Simulation summary

compound, case, functional, remark, ²H quadrupole coupling constant C_Q [MHz], EFG asymmetry parameter η
amorphous In-Zn oxide (In:Zn = 2:1), "H atom (neighbours Zn at 1.67 Å (which has 4 O), In at 1.86 Å (5 O); nearest O at 2.49 and 2.67 Å) at interstitial H (charge -1; as H on metal; nearest metals Zn at 1.7 Å, In at 1.9 Å, In at 2.7 Å, In at 3.1 Å and In at 3.2 Å)", r2SCAN, "such values missed their lab check, which had only other elements; a learned potential made the glass; usually not the lowest form at this charge", 0.065, 0.29